Calculated properties

r2SCAN+rVV10//rev-vdW-DF2 predicts that the reaction AlCpI2* → AlCpI* + I* on Al-terminated NiAl(100) (remark: this method puts whole depositions too far uphill; an adsorbate's ring lies on the surface, and has nearly left its metal) has a ΔE_rxn (species adsorbed separately) of -0.51 eV.
r2SCAN+rVV10 predicts that the etch step (*NH)(*O)SiF2 + HF(g) → (*NH)SiF3 + *OH (HF breaking the Si-O back bond, with a neighbouring group of the surface as the proton's relay; once the site has reacted with 1 HF) on amorphous Si2N2O surface with 1.7 NH2/nm², 3.4 OH/nm² and 3.4 NH/nm² (at the Si initially bonded to F at 1.58 and 1.60 Å, O at 1.62 Å and N at 1.68 Å, breaking its 1.62 Å bond, 1.18 nm² cell) (remark: not checked against measurements; its edge-sharing tetrahedra may be unusually reactive; one patch of a glass that a learned potential made; one site of one small amorphous model; the surface is metastable, as it has a lower form) has an energy change on forming the product from the separated reactants of -0.16 eV.
r2SCAN+rVV10//rev-vdW-DF2 gives the reaction cyclo[CCH(O)CH2CH2CHCHCH2CH2]* → cyclo[CCH(O)CH2CH2CCHCH2CH2]* + H* on Ir(100) (remark: not checked against measurements) a ΔE_rxn (species adsorbed separately) of -0.63 eV.
r2SCAN+rVV10//rev-vdW-DF2 gives the splitting of surface-bound SiI2CH3 into surface-bound CH3 and SiI2 on the Si-terminated (210) face of HfSi (b shortest, a longest) (remark: not checked against measurements) a ΔE_rxn (species adsorbed separately) of 0.71 eV.
r2SCAN+rVV10 predicts that the etch step PF3(g) → F (on 1 Ga) + PF2 (on 1 Ga and 1 N), with the surface's Ga-N formed, and Ga-N parted (PF3 breaking its P-F bond) on unpassivated GaN(10-10) surface (cell area 0.99 nm²) (remark: not checked against measurements) has an energy change on forming the product from the separated reactants of -2.20 eV.
r2SCAN+rVV10 predicts that the reaction Si-O + HCl → Si-Cl + H-O of one molecule with one Si-O bond in amorphous Zn2SiO4 (mean over 3 typical bonds) (remark: this method missed its lab check on reaction energies; a learned potential made the glass; the search is unsure in glasses with a metal; many such bonds gave no path; at some sites the attacked bond doesn't fully break; at some sites it includes a lasting rearrangement of the glass) has an energy of the product minus that of the free molecule plus the empty glass of 1.54 eV.
r2SCAN on r2SCAN+rVV10 geometries gives the reaction Ge-Se + HCl → Ge-Cl + H-Se of one molecule with one Ge-Se bond in GeSe2 (amorphous) (for cleavage of one 2.5 Å bond selected for a low transition-state energy, where the attacked Ge has 3 Se neighbors and the departing Se has 2 Ge neighbors, with an Ge–Se–Ge angle of 93°) (remark: the same calculation in r2SCAN+rVV10 missed its lab check on reaction energies; a learned potential made the glass) an energy of the product minus that of the free molecule plus the empty glass of 0.23 eV.
rev-vdW-DF2 on r2SCAN+rVV10 geometries gives the reaction Si-O + H2 → Si-H + H-O of one molecule with one Si-O bond in densified SiO2 glass (averaged over 3 representative bonds) (remark: the same calculation in r2SCAN+rVV10 missed its lab check on reaction energies; the glass is a bond-switching model) an energy of the product minus that of the free molecule plus the empty glass of 1.80 eV.
optB88-vdW//rev-vdW-DF2 predicts that the reaction CH4* → CH3* + H* on Si-terminated Mo3Si(110) precovered with 7.4 CH3 per nm² (supercell area of 1.35 nm²) (remark: not checked against measurements; the layer rearranges into a lower form than its reference; the layer has a lower arrangement that the search missed) has a ΔE_rxn (species adsorbed separately) of 0.86 eV.
r2SCAN+rVV10 predicts that the etch step *Al + *NH2 + HBr(g) → *Al-Br + NH3(g) (HBr turning NH2 into NH3; once the site has reacted with 1 HBr) on AlN(10-10) surface with one terminal Al-F bond per top-layer Al and one terminal N-H bond per top-layer N (cell area 0.93 nm²) (remark: not checked against measurements; includes the relief of any strain from the step before; the reference surface relaxed to a lower form) has a reaction energy from separated reactants to separated products of 0.56 eV and a ΔE (separated reactants → adsorbed products) of 2.48 eV.
RPBE//rev-vdW-DF2 gives the reaction Rh(cyclo[C(CHCH3)CHCHCHCH])* → Rh* + cyclo[C(CHCH3)CHCHCHCH]* on Rh(100) (remark: this method puts whole depositions too far uphill; an adsorbate's ring lies on the surface, and has nearly left its metal) a ΔE_rxn (species adsorbed separately) of -0.12 eV.
r2SCAN+rVV10 predicts that the etch step (*Ge)GeF3 + HF(g) → *GeH + GeF4(g) (HF breaking the last Ge-Ge back bond; once the site has reacted with 2 F2) on Ge(110) with a single fluorine atom chemisorbed on each first-layer germanium atom (cell area 1.36 nm²) (remark: not checked against measurements; may include the relief of strain in an etched pit; other bonds change too) has a reaction energy from separated reactants to separated products of -0.04 eV, a ΔE (separated reactants → adsorbed products) of -0.59 eV and a desorption energy E_des of the volatile product of 0.55 eV.
optB88-vdW//rev-vdW-DF2 gives the surface reaction CH2C* → CHC* + H* over η2-CuAl(001) (Al/Cu termination, b < c < a setting) (remark: not checked against measurements) a ΔE_rxn (species adsorbed separately) of 0.50 eV.
optB88-vdW//rev-vdW-DF2 predicts that the reaction Hf(CpH)(NH2)Cl* → Hf(NH2)Cl* + CpH* on Hf/N-terminated HfN(100) (remark: this method puts whole depositions too far uphill) has a ΔE_rxn (species adsorbed separately) of 0.33 eV.
RPBE//rev-vdW-DF2 gives the reaction HCHO* → HCO* + H* on Ru(0001) precovered with 1.3 dmbd per nm² (1.59 nm² cell, dmbd: 2,3-dimethylbutadiene) (remark: not checked against measurements; an adsorbed state may be short-lived) a ΔE_rxn (species adsorbed separately) of -0.37 eV.
PBE0-D3(BJ) on r2SCAN+rVV10 geometries gives the reaction Al-O + H2 → Al-H + H-O of one molecule with one Al-O bond in Zr2Al2O7 (amorphous) (one 1.81 Å bond screened for low product energy, nearest neighbours 5 O for the attacked Al and 2 Al plus 1 Zr for the leaving O, whose remaining bonds lie 104° and 136° from this one) (remark: the same calculation in r2SCAN+rVV10 missed its lab check on reaction energies; a learned potential made the glass; other bonds change too; the search is unsure in glasses with a metal; the attacked bond doesn't fully break) an energy of the product minus that of the free molecule plus the empty glass of 0.65 eV.